Calculated properties

According to rev-vdW-DF2, the surface step Ni(CH2CHCH2)2(ads) → Ni(CH2CHCH2)(ads) + CH2CHCH2(ads) on Al/Ni-terminated NiAl(110) with a preadsorbed CH3CH(CH2)CH3 coverage of 2.1 nm⁻² (0.94 nm² cell) has a Ni-C separation at the saddle point for the dissociating bond of 2.90 angstrom, a transition-state imaginary-mode wavenumber with immobile slab atoms, sign dropped of 77 cm^-1, a Bader charge on the adsorbate in the transition state (net) of -1.13 e and a ΔZPE‡ (forward) of -0.03 eV.
According to rev-vdW-DF2, the reaction Ni(CH2CHCH2)(Cp)* → Ni(Cp)* + CH2CHCH2* on Ni-terminated δ-Ni2Si(100) (axes b < a < c) precovered with 5.7 CH3 per nm² (1.05 nm² cell) (remark: the layer rearranges into a higher form than its reference, and a lower one may exist) has a Ni-C separation at the saddle point for the dissociating bond of 2.16 angstrom, a transition-state imaginary-mode wavenumber with immobile slab atoms, sign dropped of 97 cm^-1, a Bader charge on the adsorbate in the transition state (net) of -0.27 e and a ΔZPE‡ (forward) of -0.05 eV.